Simulation summary

surface reaction N2H4(ads) + Cl(ads) → NH2NH(ads) + HCl(ads) on Rh(211) bearing 5.6 preadsorbed Cl per nm², 1.07 nm² cell / harmonic transition-state theory on r2SCAN+rVV10//rev-vdW-DF2 (remark: the same calculation in rev-vdW-DF2 missed its lab check on clean surfaces' barriers; the slab's lower magnetic state isn't used) / log10 of the forward rate constant in site⁻¹ s⁻¹ at 200 °C and unit coverages -3.0 / log10 of the forward rate constant in site⁻¹ s⁻¹ at 300 °C and unit coverages -0.1 / log10 of the forward rate constant in site⁻¹ s⁻¹ at 400 °C and unit coverages 2.0 / log10 of the reverse rate coefficient in s⁻¹ per surface site at 300 °C, for unit coverages of the reacting species 5.4
surface reaction SiH3Br_ads → SiH3_ads + Br_ads on single-crystal Mo(110) / harmonic transition-state theory on optB88-vdW//rev-vdW-DF2 (remark: the same calculation in rev-vdW-DF2 missed its lab check on barriers; the path may rise further; it probably has a faster way to split; only an estimate, as no saddle converged) / log10 of the forward rate constant in s⁻¹ at 200 °C 11.3 / log10 of the forward rate constant in s⁻¹ at 300 °C 11.5 / log10 of the forward rate constant in s⁻¹ at 400 °C 11.6 / log10 of the reverse rate coefficient in s⁻¹ per surface site at 300 °C, for unit coverages of the reacting species 0.8
surface dissociation step CoH(PF3)3* + * → Co(PF3)3* + H* on Co/Si-terminated CoSi2(110) / harmonic transition-state theory on r2SCAN+rVV10//rev-vdW-DF2 (remark: the same calculation in rev-vdW-DF2 missed its lab check on barriers) / log10 of the forward rate constant in s⁻¹ at 200 °C 10.8 / log10 of the forward rate constant in s⁻¹ at 300 °C 11.3 / log10 of the forward rate constant in s⁻¹ at 400 °C 11.7 / log10 of the reverse rate coefficient in s⁻¹ per surface site at 300 °C, for unit coverages of the reacting species 8.4
reaction Ru(cymene)(tmm)* → Ru(cymene)* + tmm* on Ru(0001) precovered with 3.8 NH per nm², 1.59 nm² cell, cymene: p-cymene, tmm: trimethylenemethane / harmonic transition-state theory on RPBE//rev-vdW-DF2 (remark: the path may rise further; only an estimate, as no saddle converged; may be too fast, as any rise to the separated fragments isn't counted; the reactant is unbound in this method, so this means little) / log10 of the forward rate constant in s⁻¹ at 200 °C 4.1 / log10 of the forward rate constant in s⁻¹ at 300 °C 5.7 / log10 of the forward rate constant in s⁻¹ at 400 °C 6.8
reaction ScCp3* → ScCp2* + (Cp)* on Al/Sc-terminated Al3Sc(111) precovered with 2.5 CH3CH(CH2)CH3 per nm², 2.03 nm² cell / harmonic transition-state theory on RPBE//rev-vdW-DF2 (remark: the barrier may be too high, as the path starts above the reactants' lowest state; only an estimate, as no saddle converged; may be too fast, as any rise to the separated fragments isn't counted; the reactant is unbound in this method, so this means little) / log10 of the forward rate constant in s⁻¹ at 200 °C -1.4 / log10 of the forward rate constant in s⁻¹ at 300 °C 1.0 / log10 of the forward rate constant in s⁻¹ at 400 °C 2.7
CH2CHCH* → CHCHCH* + H* on the Ni-terminated δ-Ni2Si(100) surface (b < a < c setting) with 15.3 Si/nm² preadsorbed, 1.05 nm² cell / harmonic transition-state theory on RPBE//rev-vdW-DF2 (remark: the surface itself rearranges) / log10 of the forward rate constant in s⁻¹ at 200 °C -0.5 / log10 of the forward rate constant in s⁻¹ at 300 °C 2.1 / log10 of the forward rate constant in s⁻¹ at 400 °C 3.9
surface dissociation step Al(CH3)2F* + * → Al(CH3)2* + F* on Al/Ru-terminated RuAl(110) / harmonic transition-state theory on RPBE//rev-vdW-DF2 / log10 of the forward rate constant in s⁻¹ at 200 °C 5.7 / log10 of the forward rate constant in s⁻¹ at 300 °C 7.0 / log10 of the forward rate constant in s⁻¹ at 400 °C 8.0 / log10 of the reverse rate coefficient in s⁻¹ per surface site at 300 °C, for unit coverages of the reacting species 11.1 / log10 of the reactive sticking coefficient at 300 °C -4.4
the reaction Ni(iPr-amd)2* → Ni(CH3CH(CH3)NC(CH2)NCH(CH3)CH3)(iPr-amd)* + H* on Ni/Si-terminated NiSi(111) precovered with 0.6 iPr-amd per nm², 1.54 nm² cell, iPr-amd: N,N'-diisopropylacetamidinate / harmonic transition-state theory on RPBE//rev-vdW-DF2 (remark: the surface itself rearranges; may be too fast, as any rise to the separated fragments isn't counted; the reactant is unbound in this method, so this means little) / log10 of the forward rate constant in s⁻¹ at 200 °C 0.0 / log10 of the forward rate constant in s⁻¹ at 300 °C 2.3 / log10 of the forward rate constant in s⁻¹ at 400 °C 4.0